DFT results

SiIOC(CH3)(CHC(CH3)(O)) adsorbed on the silicon-terminated (011) surface of PtSi (indexed with b < a < c) was studied in rev-vdW-DF2, where its nearest-neighbour O_ads–Si_surf distance equals 1.67 Å, its nearest-neighbour C_ads–Si_surf distance equals 1.97 Å, its shortest bond between an Si atom of the adsorbate and an Si atom of the surface equals 2.32 Å, its nearest-neighbour Si_ads–Pt_surf distance equals 2.42 Å, its longest C-C bond length in the adsorbate equals 1.52 Å and its d_max(C-O) within the adsorbate equals 1.46 Å.

the fourth intermediate in the aqueous cleavage of the Si-O bond of Si(NH2)2(OH)-OSiH3 (a cluster model of silicon oxynitride) by H3PO4 (3 further explicit waters, etchant at 1 mol/L, associative path; at this point: adduct) was studied in ωB97M-V/SMD//B3LYP-D4, where its WBI of the Si–O bond to the leaving group equals 0.42, its intrinsic atomic orbital (IAO) charge on the Si center equals 1.78 e and its partial charge on the leaving oxygen from intrinsic atomic orbital analysis equals -0.85 e.

a 6-atom W cluster on bare β-Si3N4(0001) (lowest form found, unreacted with the surface) was studied in r2SCAN+rVV10 (remark: this method missed its lab check; rests on an intact structure that is metastable against reacting with the surface; the surface is metastable, as it has a lower form), where its binding energy per atom relative to isolated adatoms (positive = bound) equals -0.19 eV, its E_f/atom, referenced to the bulk metal equals 1.85 eV, its binding energy per atom relative to free atoms (positive = bound) equals 6.51 eV, its energy to split into supported clusters of 4 and 2 atoms equals -0.82 eV and its energy to split into supported clusters of 3 and 3 atoms equals -1.92 eV.

one additional Al atom in an amorphous SiOₓ network with x = 1.75 (charge: +1, configurational average over supercells) was studied in r2SCAN+rVV10 on r2SCAN geometries (remark: not checked against measurements; the glass is a bond-switching model), where its migration energy barrier to a distance of 10 Å, referenced to the lowest site equals 2.16 eV.

gaseous GeH3(SiMe3) (name: (trimethylsilyl)germane) was studied in ωB97M-V//ωB97X-D3(BJ), where its vertical ionization potential equals 9.44 eV.

Within transition-state theory on PBEsol with r2SCAN+rVV10's prefactor, Ru on Ir(111)-supported pseudomorphic bilayer Cu (one adatom) (remark: not checked against measurements; the adatom is metastable, as it's lower once it enters or rearranges the surface; it's partly embedded in the top layer; the added element's arrangement is assumed; the prefactor is assumed, and may be tenfold off; only a scale, as the barrier is under 3 kT) is found to have a k_ex per path, adatom ↔ surface atom (T = 250 °C) of 5.1e+11 s⁻¹ and a k_ex per path, adatom ↔ surface atom (T = 400 °C) of 8.4e+11 s⁻¹.

Within r2SCAN + Boltzmann transport with a constant relaxation time, Pt3Al [P4/mbm] (r2SCAN-optimized geometry) (remark: this method missed its lab check on Hall coefficients for a constant mean free path; the mean Hall coefficient's sign depends on the scattering that is assumed) is found to have an ordinary Hall coefficient R_0 at 295 K in a weak field parallel to a (negative for electron-like carriers) of 1.33 ×10⁻¹⁰ m³/C, a weak-field ordinary Hall constant at 295 K for a c-axis field (positive if hole-like) of 3.24 ×10⁻¹⁰ m³/C and an ordinary ⟨R_H⟩ (295 K, B → 0, orientation average) of 1.97 ×10⁻¹⁰ m³/C.

Within PBEsol (partly with r2SCAN force constants) + T-matrix and Boltzmann transport, Ga-site Sb in zinc-blende gallium monoarsenide [F-43m] (q = +1, S = 1/2, n_def = 1 × 10²⁰ cm⁻³, no scattering by free electrons or holes) (remark: the same calculation in r2SCAN missed its lab check on dopants that give free carriers; the defect's scattering is probably a little low; leaves out scattering by the defect's spin or reorientation; from a small supercell, whose images affect the defect strongly) is found to have a lattice thermal conductivity (T = 300 K, boundary mean free path Λ_b = 20 nm) of 4.81 W/mK, a lattice thermal conductivity (T = 300 K, boundary mean free path Λ_b = 100 nm) of 8.61 W/mK and a lattice thermal conductivity (T = 300 K, boundary mean free path Λ_b = 1000 nm) of 13.2 W/mK.

Al-doped Si (Fd-3m, 3.9×10²⁰ cm⁻³, 0.781 at.% substitutional Al) (periodic dopants in charge state q = 0, undoped lattice parameters from r2SCAN, w/o SOC) was studied in r²SCAN (remark: not checked against measurements), where its depth of the Fermi level below the VBM (pristine host, same hole density, compensating jellium) equals 0.164 eV.

A defect pair of Te on a lattice site and a lattice vacancy in diamond cubic elemental silicon (spin state with total moment 2 μB for defect charge 0 and 1 μB for defect charge -1) was studied in DD-r2SCAN (remark: the spin is unsure), where its acceptor level (0/-) above E_v equals 0.96 eV and its acceptor level (0/-) below E_c equals 0.18 eV.

the reaction Ru(EtCp)(dmpd)* → Ru(EtCp)* + dmpd* on Ru(0001) precovered with 10.1 H per nm² (1.59 nm² cell, dmpd: 2,4-dimethylpentadienyl) was studied in rev-vdW-DF2 (remark: this method missed its lab check on clean surfaces' barriers; the search may have missed a lower arrangement of the layer; only an estimate, as no saddle converged; the clean surface's value is doubtful; further bonds break past the saddle), where its TS energy shift, covered minus clean surface, gas-referenced equals 0.10 eV.

Lu5Ge3 [P63/mcm] (r2SCAN-optimized geometry) was studied in PBEsol + Boltzmann transport with a constant mean free path (remark: not checked against measurements), where its orbital contribution to the transverse MR ratio (3-axis avg., B·λ = 100 T·nm) equals 2.1 %, its orbital contribution to the transverse MR ratio (3-axis avg., B·λ = 1000 T·nm) equals 41 %, its longitudinal orbital magnetoresistance Δρ/ρ at Bℓ = 100 T nm, averaged over three axes equals 0.88 % and its longitudinal orbital magnetoresistance Δρ/ρ at Bℓ = 1000 T nm, averaged over three axes equals 13 %.

The reaction [C4H9S]* + Hf(NMe2)4 → NMe2* + [C4H9S]Hf(NMe2)3 (Hf(NMe2)4 = tetrakis(dimethylamido)hafnium) at a full inhibitor layer of butanethiol (bound by BuSH → C4H9S* + ½ H2; 5.6 per nm²) on clean TiN(100) surface (1.78 nm² periodic slab model) was studied in rev-vdW-DF2//r2SCAN+rVV10 (remark: not checked against measurements; from a constrained structure, not a true saddle; the reference layer relaxed to a lower form), where its apparent barrier (transition state vs. separated reactants) equals 6.74 eV.

Within ωB97M-V/SMD//B3LYP-D4, Ge–O bond cleavage in GeF3-OSiH3 (a cluster model of SiGe oxide) by HF and H3O⁺ in aqueous solution (extra explicit H2O: 3, etchant: 1 mol/L, preassociated, mechanism: associative) (remark: this method missed its lab check; no saddle was found, so a constrained structure stands in for it; in ωB97M-V/SMD it lies below a neighboring minimum, so is no barrier from that side) is found to have a Gibbs free energy of the first transition state (Ge-F bond formation and H transfer) relative to the separated reactants at 25 °C of 30.7 kJ/mol.

Ga-site Ge in zinc-blende gallium monophosphide [F-43m] (q = +1, without phonon-carrier scattering) was studied in PBEsol (partly with r2SCAN force constants) + T-matrix and Boltzmann transport (remark: the same calculation in r2SCAN missed its lab check on dopants that give free carriers; the defect's scattering is probably a little low), where its phonon thermal conductivity at 300 K and a defect density of 1 × 10¹⁷ cm⁻³ equals 96.9 W/mK, its lattice component of the thermal conductivity at 300 K with 1 × 10¹⁸ defects per cm³ equals 96.8 W/mK, its phononic thermal conductivity at 300 K with 1 × 10¹⁹ defects per cubic centimetre equals 95.9 W/mK, its lattice thermal conductivity (LTC) with 1 × 10^20 defects/cm^3 at T = 300 K equals 88.5 W/mK and its κ_lat(300 K) at a defect concentration of 1×10²¹ cm⁻³ equals 59.5 W/mK.

Within LAK ΔSCF on r2SCAN geometries, an O atom (of a hydroxyl; neighbours Zn at 2.07 Å (which has 4 O), In at 2.19 Å (6 O), In at 2.29 Å (6 O); H at 0.987 Å; 0.99 Å from the defect) at interstitial H (charge -1; as a hydroxyl; nearest metals Zn at 2.4 Å, Zn at 2.4 Å, In at 2.7 Å, In at 2.7 Å and Ga at 2.7 Å) in amorphous 5:1:3 indium-gallium-zinc oxide (remark: a learned potential made the glass; it may ionize in a larger cell; metals trap two of the electrons, and in HSE06 such forms are almost never as stable as charge +1; without the cell's charged background, about 0.2 eV higher per unit of positive charge) is found to have a ΔBE(O 1s) relative to the O mean in the defect-free film of 2.04 eV.

gaseous Ta(O)H (name: hydridooxotantalum) was studied in PBE0-D3(BJ)//ωB97X-D3(BJ) (remark: not checked against measurements; a ground state's spin is unsure), where its vertical ionization potential equals 7.94 eV, its AIE equals 7.82 eV, its vertical electron affinity (VEA) equals 1.19 eV and its electron affinity (adiabatic) equals 1.22 eV.

Within DD-r2SCAN, Rh on a lattice site in cubic diamond (carbon) (lowest-energy structure taken separately for each charge) is found to have a donor level (+/0) above E_v of 3.02 eV, a pressure coefficient of the (+1/0) transition level relative to the valence band maximum of 4 meV/GPa and a d[E_C − ε(+1/0)]/dP of 2 meV/GPa.

the reaction RhCp(CO)2(g) + AlI3(g) + 1/2 H2(g) → RhAl(s) + CpH(g) + 2 CO(g) + 3/2 I2(g) was studied in optB88-vdW//rev-vdW-DF2 (remark: this method missed its lab check, putting depositions too far uphill), where its electronic contribution to the reaction energy equals 2.00 eV, its reaction free energy at 200 °C with each gas at 1 bar equals 0.72 eV, its reaction free energy at 300 °C with each gas at 1 bar equals 0.47 eV and its reaction free energy at 400 °C with each gas at 1 bar equals 0.22 eV.

Within a collision-limit estimate on ωB97M(2)//PBE0-D3(BJ), the gas-phase reaction WF5(NHtBu) → WF5 + NHtBu (remark: not checked against measurements) is found to have a log10 of the upper limit to the high-pressure-limit rate constant (s⁻¹) at 200 °C of -15.4, a log10 of the upper limit to the high-pressure-limit rate constant (s⁻¹) at 300 °C of -9.1 and a log10 of the upper limit to the high-pressure-limit rate constant (s⁻¹) at 400 °C of -4.7.

Within r2SCAN-D4/SMD//B3LYP-D4, HF2⁻ attack on a SiF3-OSiH3 cluster representing SiO2 with Si–O bond rupture in aqueous medium (extra explicit waters: 3, etchant: 1 M, mechanism: associative, path: alternative to the lowest found) (remark: this method missed its lab check; rough, as a constrained structure stands in for a saddle) is found to have a ΔG‡ at 25 °C (maximum rise in G from the reactants or any prior minimum) of 28.7 kJ/mol.

Within ωB97M-V//ωB97X-D3(BJ), dissociative electron attachment to gas-phase CF3CH2CH3 yielding CF3CH2CH2⁻ + H (parent molecule: 1,1,1-trifluoropropane) (remark: not checked against measurements) is found to have a thermochemical threshold E_th(0 K) of 3.76 eV.

single Sn atom on freestanding monolayer h-BN with a tetravacancy (one B and its three nearest neighbours missing) (at the top of the penetration barrier) was studied in r2SCAN+rVV10, where its absolute out-of-plane displacement from the sheet mid-plane equals 0.18 Å, its Bader charge of Sn equals 0.12 e, its Hirshfeld spin population of Sn, N↑ − N↓ equals 0.00 μB, its total magnetic moment equals 0 μB, its closest Sn–B distance equals 2.25 Å and its structural deformation energy of the sheet equals 5.72 eV.

AlCl3 on the monoclinic HfO2(-111) facet, hydroxylated with 2.3 terminal and 2.3 bridging OH per nm² and carrying 2.3 H2O per nm² (not dissociated, surface concentration 0.76E14 cm-2) was studied in HSE06-D3//r2SCAN+rVV10 (remark: not checked against measurements; counts from the monomer, though the vapour can be largely dimers; a bond of the surface opens), where its electronic adsorption energy ΔE_ads, exothermic negative equals -3.21 eV.

A Ga atom (bonded to 4 O; 3.22 Å from the defect) at interstitial H (charge -1; as a hydroxyl; nearest metals Zn at 2.3 Å, Ga at 2.3 Å, Ga at 2.5 Å, Ga at 3.2 Å and Zn at 3.3 Å) in amorphous Ga-Zn oxide (Ga:Zn = 1:1) was studied in LAK on r2SCAN geometries (remark: such values missed their lab check; a learned potential made the glass; it may ionize in a larger cell; metals trap two of the electrons, and in HSE06 such forms are almost never as stable as charge +1; includes a lasting rearrangement of the glass), where its C_Q(⁷¹Ga) equals 9.6 MHz.

Within r2SCAN on HSE06 geometries, Zn on Al's site in α-Al2O3 [R-3c] (charge 0, spin 1/2, about C1 symmetry, nucleus: Zn with 6 O at 1.92 to 2.12 Å, part of the defect, 2.08 Å from the atom with the most spin) (remark: the isotropic part lacks core polarization) is found to have an a_iso(⁶⁷Zn) of -47.0 MHz and a ⁶⁷Zn anisotropic hyperfine constant b (A∥ = a + 2b) of 17.8 MHz.

Within ωB97X-D3(BJ), the reactant complex of the gas-phase reaction Hf(CH3O)3Cp + SiF(OH)(OSiH3)2 → Hf(OSiF(OSiH3)2)(CH3O)3 + CpH (singlet; second reactant: a molecular model of a silanol beside a fluoride; surface modeled: silica) is found to have a d(H–C) for the bond formed by the reaction of 3.28 Å and a H-C MBO (bond formed on reaction) of 0.00.

missing In atom with 3 H atoms added, near the boundary of amorphous Al2O3 on amorphous In3GaZn2O8 (within non-crystalline In3GaZn2O8, 2.3 Å from interface no. 1) was studied in r²SCAN (remark: one site in one model; includes a wider rearrangement of the stack; not checked against measurements), where its binding energy of 3 H relative to free atoms (positive = bound), in charge state +2 before and after equals 13.52 eV, its energy required to remove 3 H as free atoms, with E_F at the VBM of amorphous In3GaZn2O8 equals 13.52 eV and its binding energy against dissociation into 3 free H atoms (positive = bound), at E_F = E_C of amorphous In3GaZn2O8 equals 12.61 eV.

dissociative electron attachment to gas-phase RuH2F2 yielding RuHF2⁻ + H was studied in PBE0-D3(BJ)//ωB97X-D3(BJ) (remark: not checked against measurements), where its thermochemical threshold E_th(0 K) equals 0.47 eV.

Within HSE06, the Sn-vacancy defect in suspended monolayer SnSe with the puckered, black-phosphorus-like structure (remark: not checked against measurements) is found to have a neutral defect formation energy (α-tin reference) of 1.23 eV, a neutral defect formation energy (Sn-rich) of 1.23 eV and a neutral defect formation energy (Se-rich) of 0.44 eV.

wurtzite AlN with 8.33% In on the cation sublattice (+3% biaxially strained (0001) film, disorder represented by a single Al44In4N48 SQS, concerted polarization flip through the flat-layered hexagonal structure) was studied in LDA (remark: the same calculation in r2SCAN+rVV10 missed its lab check; real films switch at far lower fields), where its forward intrinsic coercive field (maximum-slope estimate from the switching path) equals 24.6 MV/cm and its backward-switching intrinsic E_c, from the steepest gradient of the energy–polarization path equals 24.5 MV/cm.

the first transition state in the aqueous cleavage of the Si-N bond of Si(OSiH3)2(NH2)-NHSiH3 (a cluster model of silicon oxynitride) by HF2⁻ (3 further explicit waters, etchant at 1 mol/L, associative path; at this point: Si-F forms) was studied in ωB97M-V/SMD//B3LYP-D4, where its WBI of the Si–N bond to the leaving group equals 0.83, its intrinsic atomic orbital (IAO) charge on the Si center equals 1.86 e, its partial charge on the leaving nitrogen from intrinsic atomic orbital analysis equals -1.19 e and its WBI of the forming Si–F bond equals 0.09.